Simulation summary

Compound  System  Functional  Mean bond length dav of Hf away from the domain wall [angstrom]  Average bond length of Hf at the domain wall [angstrom]  Mean bond length lav of Hf at the top of the barrier to domain-wall motion [angstrom]
180° wall with an (100) wall plane in the polar o-phase (Pca2_1) of HfO2  tetragonal pattern retained, polar layers in registry, +1% biaxial strain perpendicular to the polar axis  r2SCAN+rVV10  2.153  2.149  2.161